dinickel silicide (Pnma), Ta_Ni center, most favorable crystallographically distinct site; PBEsol on r2SCAN geometries (remark: not checked against measurements); solution energy (against bulk Ta and bulk Ni) 1.29 eV
ruthenium monosilicide (Pm-3m), Br_i center, lowest-energy site, Br referenced to HBr with H2 as by-product; r2SCAN+rVV10 on rescaled r2SCAN geometries (remark: not checked against measurements; the small cell strains the interstitial, raising its energy); solution energy (without zero-point energy) 11.36 eV; solution energy (with zero-point energy from r2SCAN) 11.38 eV
interstitial Co solute atom in hydrogenated amorphous silicon carbonitride SiCN:H (21% H), +3 charge state, Fermi level at the middle of the gap, averaged over supercells using the most stable site in each; DD-PBE0 on r2SCAN geometries (remark: not checked against measurements; the glass is a bond-switching model; the guest binds to a flaw of the glass in some cells; the glass settled further in some cells); solution energy (against a free Co atom) 0.59 eV
AlOs (Pm-3m), vanadium dopant on an Os site; RPBE on r2SCAN geometries (remark: not checked against measurements); solution energy (against bulk V and bulk Os) 0.34 eV
molybdenum mononitride (Pnma), one C atom captured by the Mo monovacancy, C-N coordination number 1, off-lattice host N, incl. vacancy formation, μ_C from diamond, μ_Mo from the pure element; RPBE on rescaled r2SCAN geometries (remark: not checked against measurements; the defect's cell may have distorted, which slightly raises its energy); solution energy (without zero-point energy) 3.15 eV
titanium disilicide (Cmcm), one I atom captured by the Ti monovacancy, I neighbors: 10 Si + 3 Ti, one Si relocated (Si site → Ti site), incl. vacancy formation energy, μ(I) from I2(g), μ(Ti) from elemental Ti; r2SCAN (remark: not checked against measurements); solution energy (without zero-point energy) 8.49 eV; solution energy (with zero-point energy) 8.51 eV
rhodium aluminide (Pm-3m), Os_Al center; PBEsol on r2SCAN geometries (remark: not checked against measurements); solution energy (against bulk Os and bulk Al) 4.61 eV
platinum (Fm-3m), Br_i center, ground-state configuration, Br adjacent to 4 Pt, Br2 gas as the Br reservoir; r2SCAN+rVV10 on rescaled r2SCAN geometries (remark: not checked against measurements; run without spin, though r2SCAN would give the crystal moments; the small cell strains the interstitial, raising its energy); solution energy (without zero-point energy) 6.76 eV; solution energy (with zero-point energy from r2SCAN) 6.81 eV
AlCTa2 (P63/mmc), one B atom captured by the Al monovacancy, B with 4 Al and 6 Ta neighbors, incl. Al vacancy formation, μ_B from B2H6 with H2 as product, μ_Al from pure Al; PBEsol on rescaled r2SCAN geometries (remark: not checked against measurements); solution energy (without zero-point energy) 2.60 eV; solution energy (with zero-point energy from r2SCAN) 2.22 eV
N6Ta5 (P63/mcm), Mn_Ta center, most favorable crystallographically distinct site; optB86b-vdW on r2SCAN geometries (remark: not checked against measurements; a structure wasn't relaxed in its final electronic state; the lone guest isn't fully relaxed); solution energy (against bulk Mn and bulk Ta) 1.19 eV
AlN2Ti (I41/amd), one I atom captured by the Al monovacancy, I next to 6 N and 1 Ti, one Ti atom moved from its own site to a site of Al, including the vacancy's formation, I taken from I2 gas, removed Al referred to the pure element; PBEsol on rescaled r2SCAN geometries (remark: not checked against measurements); solution energy (without zero-point energy) 10.42 eV; solution energy (with zero-point energy from r2SCAN) 10.45 eV
an extra Mg atom in amorphous W39Si23N38, relaxed from the largest voids, mean over sites; r2SCAN (remark: not checked against measurements; a learned potential made the glass; the glass settled further at some sites); solution energy (against bulk Mg) -1.15 eV
an extra Ge atom in amorphous Si4O5N2, charge +2, Fermi level at mid-gap, mean over cells' lowest sites; DD-PBE0 on r2SCAN geometries (remark: not checked against measurements; a learned potential made the glass); solution energy (against a free Ge atom) -1.35 eV
trimolybdenum silicide (Pm-3n), Sn_Mo center; optB86b-vdW on r2SCAN geometries (remark: not checked against measurements); solution energy (against bulk Sn and bulk Mo) 3.27 eV
divanadium nitride (P-31m), Pt_N center, most favorable crystallographically distinct site; optB86b-vdW on r2SCAN geometries (remark: not checked against measurements); solution energy (against bulk Pt and N2) 6.48 eV
extra Ag atom in phosphosilicate glass with one P to eight Si, +2 charge state, Fermi level at the middle of the gap, averaged over supercells using the most stable site in each; DD-PBE0 on r2SCAN geometries (remark: not checked against measurements; the glass is a bond-switching model; this method may prefer other sites); solution energy (against a free Ag atom) 2.10 eV
Ir atom dissolved interstitially in amorphous Ta3N5, +2 charge state, Fermi level at the middle of the gap, averaged over supercells using the most stable site in each; r2SCAN+rVV10 on r2SCAN geometries (remark: not checked against measurements; a learned potential made the glass; charge or spin leaves the guest in some cells); solution energy (against bulk Ir) 0.15 eV; solution energy (against a free Ir atom) -7.42 eV
rhodium silicide (Pnma), Cu_i center; PBEsol on r2SCAN geometries (remark: not checked against measurements); solution energy (against bulk Cu) 2.00 eV
K atom dissolved interstitially in amorphous Ti35Al15N50, largest-void insertion with ionic relaxation, mean of the per-site values; PBEsol on r2SCAN geometries (remark: not checked against measurements; a learned potential made the glass); solution energy (against bulk K) 1.90 eV
Sc2O3 glass, one Ar atom, lowest-energy site in one cell, centered 2.08 Å from the nearest atom of the pristine glass, shortest contact Ar–O 2.66 Å; rev-vdW-DF2 on r2SCAN+rVV10 geometries (remark: not checked against measurements; a learned potential made the glass; bonds of the glass change); solution energy (from the free gas, negative if bound) 1.23 eV
Be atom dissolved interstitially in amorphous Ru50Ti50, largest-void insertion with ionic relaxation, mean of the per-site values; PBEsol on r2SCAN geometries (remark: not checked against measurements; a learned potential made the glass; the glass settled further at some sites); solution energy (against bulk Be) -0.10 eV; solution energy at the easiest hop's saddle (against bulk Be) 0.76 eV
hafnium (P63/mmc), In_Hf center; PBEsol on r2SCAN geometries (remark: not checked against measurements); solution energy (against bulk In) -0.46 eV
HfC (Fm-3m), Ag on Hf's site, rich limits set by the pure elements or spontaneous vacancies, ignoring other compounds; optB86b-vdW on r2SCAN geometries (remark: not checked against measurements); solution energy (Hf-rich, Ag from bulk Ag) 6.79 eV; solution energy (C-rich, Ag from bulk Ag) 5.37 eV
Ru atom dissolved interstitially in amorphous TeO2, +1 charge state, Fermi level at the middle of the gap, averaged over supercells using the most stable site in each; DD-PBE0 on r2SCAN geometries (remark: not checked against measurements; a learned potential made the glass); solution energy (against a free Ru atom) -4.77 eV